DFT results

RbMg4Sb3 (#123) / PET-MAD-S 1.6+D3(BJ) (machine-learned potential) / frequency of the lowest Γ-point optical mode (negative values denote imaginary frequencies) 52.23 cm^-1
NbMoPt4 (Pmmm) / PET-MAD-S 1.6 (machine-learned potential) / frequency of the lowest Γ-point optical mode (negative values denote imaginary frequencies) 77.45 cm^-1